DFT results

Within r2SCAN+rVV10, rhombohedral Ba4Te3 (space group #166) is found to have a D_calc of 4.56 g/cm3, an energy above the lowest-energy combination of other phases of 43 meV atom⁻¹, an energy of cohesion of 4.11 eV atom⁻¹ and a N(E_F) of 0.29 per eV per atom.
orthorhombic BBO (space group #41) was studied in r2SCAN+rVV10, where its calculated VBM–CBM gap equals 5.24 eV. As measured, BaB2O4 (β, R3c) has a band gap of 6.2 eV.
Y2HfN3 (space group R-3m) was studied in r2SCAN, where its formation enthalpy equals -1.95 eV atom⁻¹.
triclinic Ge12Si12O47Se (space group #1) was studied in r2SCAN, where its D_calc equals 3.51 g/cm3, its energy above the lowest-energy combination of other phases equals 75 meV atom⁻¹ and its energy of cohesion equals 5.59 eV atom⁻¹.
triclinic Fe2Cr3O12 (space group #2) was studied in r2SCAN+U, where its calculated VBM–CBM gap equals 2.05 eV.
monoclinic CaYCu4Be3Al3 (space group #5) was studied in r2SCAN, where its mean energy for a set of vacant lattice sites equals 1.62 eV.
Within band alignment in G0W0 (on r2SCAN's bands), the (001) facet of tetragonal BaSrBe4N4 (space group #140) is found to have a G₀W₀ ionisation potential (IP) of 2.31 eV and a G0W0 electron affinity of the most stable surface of -0.33 eV.
Within r2SCAN+U+rVV10, monoclinic Mn2Ti2F15 (space group #4) is found to have a G of 18 GPa and an elastic modulus (E) of 43 GPa.
The (041) facet of orthorhombic HfIrZn (space group #63) was studied in r2SCAN, where its vacuum work function equals 3.63 eV.
Within r2SCAN, the neutral point defect Vac_O in monoclinic KMg2V4Si8O24 (space group #10) (O-rich regime) is found to have a formation energy of 5.54 eV.
Within r2SCAN+U+rVV10, ilmenite-type cadmium titanate is found to have a net spin moment of 0.00 μ_B/atom.
monoclinic Sr2CdWO6 was studied in HSE06, where its calculated smallest direct band-gap energy E_g,dir equals 4.75 eV.
Within r2SCAN, the (100) surface of Ba5Sn3O (space group I4/mcm) (remark: on (100), N next to Ba, H to Sn) is found to have a DFT-r2SCAN energy of side-by-side NH3 dissociation products of -0.99 eV.
triclinic Mn7CrSi16O40 (space group #1) was studied in r2SCAN+U, where its formation enthalpy equals -2.78 eV atom⁻¹.
orthorhombic HfCoH2 (space group #63) was studied in r2SCAN, where its D_calc equals 10.74 g/cm3, its energy above the lowest-energy combination of other phases equals 12 meV atom⁻¹, its energy of cohesion equals 4.35 eV atom⁻¹ and its N(E_F) equals 0.20 per eV per atom.
orthorhombic nickel diphosphide (space group #62) was studied in r2SCAN, where its net spin moment equals 0.00 μ_B/atom.